Simulation summary

gaseous MoO2F2 / PBE0-D3(BJ) / molecular dipole: 0.89 D / highest occupied molecular orbital (HOMO) level: -10.11 eV / calculated HOMO–LUMO energy gap: 6.83 eV / zero-point vibrational energy: 29.4 kJ mol⁻¹ / standard entropy S° at 298 K: 315 J/(mol K)
isolated neutral V–W diatomic system, positive sign corresponds to δ+ on W, lowest electronic state obtained / scalar-relativistic r2SCAN / dipole moment at a separation of 1.3 Å: -2.87 D / dipole moment at a separation of 1.4 Å: -2.79 D / dipole moment at a separation of 1.5 Å: -2.67 D / dipole moment at a separation of 1.6 Å: -2.54 D / dipole moment at a separation of 1.8 Å: -1.84 D / dipole moment at a separation of 2 Å: -1.66 D
isolated neutral S–Hf diatomic system, positive sign corresponds to δ+ on Hf, lowest electronic state obtained / scalar-relativistic r2SCAN / dipole moment at a separation of 0.25 Å: 4.89 D / dipole moment at a separation of 0.3 Å: 3.44 D / dipole moment at a separation of 0.35 Å: 0.78 D / dipole moment at a separation of 0.4 Å: -1.43 D / dipole moment at a separation of 0.45 Å: -1.02 D / dipole moment at a separation of 0.5 Å: 2.17 D
gaseous [GaCl]2 / PBE0-D3(BJ) / permanent electric dipole moment: 0.01 D / energy of the highest-lying occupied molecular orbital: -6.90 eV / calculated HOMO-LUMO energy gap: 5.21 eV / ZPVE: 5.6 kJ mol⁻¹ / standard entropy S° at 298 K: 354 J/(mol K) / harmonic frequency of the mode with the highest IR intensity: 229 cm-1
gaseous Mo(SiH3)F4 / ωB97X-D3(BJ) / net dipole moment: 1.79 D
gaseous Rh(CH3NC(CH2)NCH3)(CO)2 / ωB97X-D3(BJ) / net dipole moment: 3.53 D
isolated neutral Ne–Sb diatomic system, positive sign corresponds to δ+ on Sb, lowest electronic state obtained / scalar-relativistic r2SCAN / dipole moment at a separation of 1.1 Å: -3.87 D / dipole moment at a separation of 1.2 Å: -3.81 D / dipole moment at a separation of 1.3 Å: -3.68 D / dipole moment at a separation of 1.4 Å: -3.48 D / dipole moment at a separation of 1.5 Å: -3.23 D / dipole moment at a separation of 1.6 Å: -2.93 D
gaseous SnMe2(OMe)2, name: dimethoxodimethyltin / ωB97M-V without VV10//ωB97X-D3(BJ) / net dipole moment: 1.67 D
gaseous c-C4F8O, name: octafluorotetrahydrofuran / ωB97M-V without VV10//ωB97X-D3(BJ) / net dipole moment: 0.26 D / average static electronic dipole polarizability: 8.50 Å3
isolated neutral P–Cl diatomic system, positive sign corresponds to δ+ on Cl, lowest electronic state obtained / scalar-relativistic r2SCAN / dipole moment at a separation of 1 Å: 2.41 D / dipole moment at a separation of 1.1 Å: 2.39 D / dipole moment at a separation of 1.2 Å: 2.34 D / dipole moment at a separation of 1.3 Å: 2.23 D / dipole moment at a separation of 1.4 Å: 2.05 D / dipole moment at a separation of 1.5 Å: 1.79 D
gaseous Si(CH3)2(N(CH3)2)(OSiH2OSiH2N(CH3)2) / ωB97X-D3(BJ) / net dipole moment: 1.41 D
an isolated pair of neutral Be and Cu atoms, lowest electronic state found, positive if the Cu end is positive / scalar-relativistic r2SCAN / dipole moment at a separation of 0.35 Å: -0.25 D / dipole moment at a separation of 0.4 Å: -0.51 D / dipole moment at a separation of 0.45 Å: -0.81 D / dipole moment at a separation of 0.5 Å: -1.12 D / dipole moment at a separation of 0.6 Å: -1.46 D / dipole moment at a separation of 0.7 Å: -2.23 D
gaseous Ti(N(CH3)2)2Cl2 / ωB97X-D3(BJ) / net dipole moment: 4.69 D
gaseous HfF4(NMe3) / PBE0-D3(BJ) / permanent electric dipole moment: 5.60 D / energy of the highest-lying occupied molecular orbital: -8.64 eV / calculated HOMO-LUMO energy gap: 8.16 eV / ZPVE: 345.8 kJ mol⁻¹ / standard entropy S° at 298 K: 453 J/(mol K) / harmonic frequency of the mode with the highest IR intensity: 616 cm-1
gaseous Al(CH2)(CH3)Cl / ωB97X-D3(BJ) / net dipole moment: 2.24 D
isolated neutral Sr–Ir diatomic system, positive sign corresponds to δ+ on Ir, lowest electronic state obtained / scalar-relativistic r2SCAN / dipole moment at a separation of 0.35 Å: -2.23 D / dipole moment at a separation of 0.4 Å: -2.96 D / dipole moment at a separation of 0.45 Å: -2.21 D / dipole moment at a separation of 0.5 Å: -0.49 D / dipole moment at a separation of 0.6 Å: -1.45 D / dipole moment at a separation of 0.7 Å: -3.48 D
gaseous HfCl3(SMe) / PBE0-D3(BJ) / permanent electric dipole moment: 1.95 D / energy of the highest-lying occupied molecular orbital: -7.76 eV / calculated HOMO-LUMO energy gap: 5.70 eV / ZPVE: 111.1 kJ mol⁻¹ / standard entropy S° at 298 K: 434 J/(mol K) / harmonic frequency of the mode with the highest IR intensity: 393 cm-1
isolated neutral Cl–Co diatomic system, positive sign corresponds to δ+ on Co, lowest electronic state obtained / scalar-relativistic r2SCAN / dipole moment at a separation of 1.1 Å: 1.27 D / dipole moment at a separation of 1.2 Å: 1.61 D / dipole moment at a separation of 1.3 Å: 1.80 D / dipole moment at a separation of 1.4 Å: 2.01 D / dipole moment at a separation of 1.5 Å: 2.54 D / dipole moment at a separation of 1.6 Å: 2.80 D
gaseous OsO2Cl, name: chlorodioxoosmium / ωB97M-V without VV10//ωB97X-D3(BJ) / net dipole moment: 0.97 D
gaseous RhH(C2H4)2(acac)Cl, acac: acetylacetonate / ωB97X-D3(BJ) / net dipole moment: 5.26 D
gaseous ZnCl(Me-amd), name: chloro(N,N'-dimethylacetamidinato)zinc / ωB97M-V without VV10//ωB97X-D3(BJ) / net dipole moment: 5.60 D
gaseous SnMe, name: methyltin / ωB97M-V without VV10//ωB97X-D3(BJ) / net dipole moment: 0.34 D
gaseous MoO(CH3)Cl3 / ωB97X-D3(BJ) / net dipole moment: 1.46 D
isolated neutral Al–K diatomic system, positive sign corresponds to δ+ on K, lowest electronic state obtained / scalar-relativistic r2SCAN / dipole moment at a separation of 0.4 Å: 0.09 D / dipole moment at a separation of 0.45 Å: -0.91 D / dipole moment at a separation of 0.5 Å: 1.74 D / dipole moment at a separation of 0.6 Å: 2.31 D / dipole moment at a separation of 0.7 Å: 2.86 D / dipole moment at a separation of 0.8 Å: 2.99 D
isolated neutral Ar–Ge diatomic system, positive sign corresponds to δ+ on Ge, lowest electronic state obtained / scalar-relativistic r2SCAN / dipole moment at a separation of 0.2 Å: -0.12 D / dipole moment at a separation of 0.25 Å: -0.76 D / dipole moment at a separation of 0.3 Å: -2.61 D / dipole moment at a separation of 0.35 Å: -3.87 D / dipole moment at a separation of 0.4 Å: -5.32 D / dipole moment at a separation of 0.45 Å: -4.53 D
gaseous Ir(Me-amd), name: (N,N'-dimethylacetamidinato)iridium / ωB97M-V without VV10//ωB97X-D3(BJ) / net dipole moment: 2.52 D
an isolated pair of neutral Mg and Ta atoms, lowest electronic state found, positive if the Ta end is positive / scalar-relativistic r2SCAN / dipole moment at a separation of 2 Å: 0.43 D / dipole moment at a separation of 2.2 Å: 0.59 D / dipole moment at a separation of 2.4 Å: 0.62 D / dipole moment at a separation of 2.6 Å: 0.59 D
gaseous ZnH(iBu) / PBE0-D3(BJ) / permanent electric dipole moment: 0.91 D / energy of the highest-lying occupied molecular orbital: -7.07 eV / calculated HOMO-LUMO energy gap: 6.64 eV / ZPVE: 333.8 kJ mol⁻¹ / standard entropy S° at 298 K: 351 J/(mol K) / harmonic frequency of the mode with the highest IR intensity: 1922 cm-1
gaseous Hf(SiH3)(OMe)3 / PBE0-D3(BJ) / permanent electric dipole moment: 3.99 D / energy of the highest-lying occupied molecular orbital: -6.67 eV / calculated HOMO-LUMO energy gap: 6.20 eV / ZPVE: 388.5 kJ mol⁻¹ / standard entropy S° at 298 K: 538 J/(mol K) / harmonic frequency of the mode with the highest IR intensity: 1219 cm-1
gaseous AlC4Cl2H10NO, the monomer of Al2(dmae)2Cl4, from the crystal with space group P21/c, 2 formula units per primitive cell, hypothetical packing copied from the Ga analogue / rev-vdW-DF2 / permanent electric dipole moment (μ): 6.88 D / lowest harmonic vibrational wavenumber: 55 cm-1
gaseous ZnMe(NHtBu), name: (tert-butylamido)(methyl)zinc / ωB97M-V without VV10//ωB97X-D3(BJ) / net dipole moment: 0.13 D
gaseous Zn(EtCp)2 / PBE0-D3(BJ) / permanent electric dipole moment: 1.39 D / energy of the highest-lying occupied molecular orbital: -5.68 eV / calculated HOMO-LUMO energy gap: 5.25 eV / ZPVE: 732.4 kJ mol⁻¹ / standard entropy S° at 298 K: 536 J/(mol K) / harmonic frequency of the mode with the highest IR intensity: 793 cm-1